Calculated properties

r²SCAN gives ScSbSe (P4/nmm) a N(E) within ~0.2 eV of E$_{F}$ of 0.423 states/eV per atom, an unscreened plasma energy averaged over polarisation directions of 5.057 eV, an in-plane Drude plasma frequency of 6.125 eV, a c-axis Drude plasma frequency of 1.298 eV, a ⟨ρλ⟩ (orientational average) of 15.50 10⁻¹⁶ Ω m² and an in-plane ρ$_{0}$ × λ (⊥ c) of 10.66 10⁻¹⁶ Ω m².